Simulation summary

1. cubic ScRhCu4 in No. 216: r²SCAN lattice parameter a 6.815 Å
2. quadruple perovskite CaCu3Mn4O12 in No. 204, V_Cu[0], supercell of 40 atoms: HSE06 (remark: doubtful) calculated largest gap near EF 0.764 eV, calculated ε(lowest unoccupied) − ε(highest occupied) 0.764 eV, total magnetization of the cell 21 μB, maximum site-projected spin moment 2.940 μB
3. rhombohedral Sr2NiCu in No. 160, (11-20) surface plane, 6.2 Å thin film: HISS near-Fermi-level density of states (DOS, window half-width ≈ 0.2 eV) 0.682 states/eV per atom
4. LaPt2Ge in Pnma: HISS calculated VBM–CBM gap 0.00 eV
5. Hf2S3Se in Pm, sheet, 4 layers: HSE06+D3 cleaving energy 0.26 J/m²
6. tetragonal Cs2TeCl4I2 in No. 139: r2SCAN+D3(BJ)-ATM reciprocal of the direction-averaged inverse hole effective mass 2.089 mₑ
7. D019 Ti3In in P63/mmc, Si substituting for In, 1 in 6: r²SCAN near-Fermi-level density of states (DOS, window half-width ≈ 0.4 eV) 1.031 states/eV per atom
8. Hg2Zn3SeS3Te in Pm: revPBE0 (remark: doubtful: it includes the strain energy of another functional's geometry) Hg2Zn3Se4Te–Hg2Zn3S4Te mixing energy (R3m endmembers as reference) -0.767 meV/atom
9. triclinic La3SnO3 in No. 2, As_O (site 3 of 3), substituted fraction x = 1/12: PBEsol energy of substitution 4.44 eV
10. trigonal ordered Sr0.5Ca0.5CuP in No. 164, (11-20) surface plane, 6.0 Å thin film: HSE06 (remark: doubtful: it includes the strain energy of another functional's geometry) γ_surf 1.09 J/m²
11. hexagonal molybdenum digermanide in No. 180, (0001) surface plane, 6.7 Å thin film: HSE06 WF 4.27 eV
12. YbRu2Si2, thin (100)-oriented layer, thickness ~8 Å, Au replacing the outermost Ru atoms: TM (remark: 4f levels left out) calculated VBM–CBM gap 0.00 eV
13. tetragonal germanium in No. 136, (001) surface plane, H-terminated 10.0 Å slab: LDA calculated VBM–CBM gap 1.42 eV
14. Pt2Cu, thin (0001)-oriented layer, thickness ~13 Å, Pd replacing the outermost Pt atoms: r²SCAN (remark: doubtful) near-Fermi-level density of states (DOS, window half-width ≈ 0.2 eV) 0.874 states/eV per atom
15. monoclinic ordered SrS0.25Se0.75 in No. 13: vdW-DF3-opt1 (remark: doubtful) me* 0.40 mₑ
16. trigonal Y3AsS2 in No. 164, (11-20) surface plane, 7.9 Å thin film: PBEsol near-Fermi-level density of states (DOS, window half-width ≈ 0.2 eV) 0.517 states/eV per atom
17. pyrite-type ruthenia, vanadium dopant on a ruthenium site, substituted fraction x = 1/8: LDA (remark: doubtful: it includes the strain energy of another functional's geometry) energy of substitution -3.10 eV
18. YPdBC in P4/nmm: PBEsol min. optical phonon freq. at Γ (imag. as negative) 96.52 cm^-1
19. monoclinic InAt3 in No. 12, 2D form, number of layers: 2: rVV10 calculated Eg^dir 0.883 eV
20. cubic Ba2LaRhO6 in No. 225, (110) surface plane, 6.0 Å thin film: HSE06 magnetic moment 0.20 μB/atom
21. orthorhombic Hf2TaTiV4Ge4 in No. 38: r²SCAN formation energy per atom -0.62 eV/atom
22. monoclinic YSc2N3 in No. 11: HISS calculated VBM–CBM gap 1.51 eV
23. orthorhombic Hf3Ti2In in No. 65, (010) surface plane, 6.6 Å thin film: r²SCAN γ_surf 2.19 J/m²
24. tetragonal Ir2PtNiAl4 in No. 99, Co_Ir (8-fold site), substituted fraction x = 1/8: r2SCAN+rVV10 near-Fermi-level density of states (DOS, window half-width ≈ 0.4 eV) 0.292 states/eV per atom